Calculated properties

With DFT-PBE, we obtain for vacancy-ordered double perovskite Cs2PbCl6 [Fm-3m] a density of 3.56 g/cm³, an energy above competing phases of -18 meV/atom and a cohesive energy of 2.83 eV/atom.
With r²SCAN+U, we obtain for rhombohedral Fe4NiLiO8 [R3m] a density of 4.84 g/cm³ and an energy above competing phases of 65 meV/atom.
With DFT-r2SCAN, we obtain for tetragonal B2AsN [I-42d] a density of 4.91 g/cm³, an energy above competing phases of 599 meV/atom and a cohesive energy of 5.16 eV/atom.
With DFT-r2SCAN, we obtain for monoclinic Cr5NaS8 [P2/m] a density of 3.47 g/cm³ and a cohesive energy of 4.11 eV/atom.